Simulation summary

CdZn3S2Se2 [P3m1]; M11-L; calculated VBM–CBM gap: 1.68 eV
HgP$_{2}$ [Pna2$_{1}$, No. 33]; HSE06; calculated VBM–CBM gap: 1.93 eV
LaAgF$_{4}$ [P4/mmm, No. 123]; WC; calculated VBM–CBM gap: 2.75 eV
InAlSe$_{2}$Te [Cm, No. 8], biaxial ε$_{∥}$ = -1.6%, (001) plane; HSE06+D3(BJ); calculated VBM–CBM gap: 0.00 eV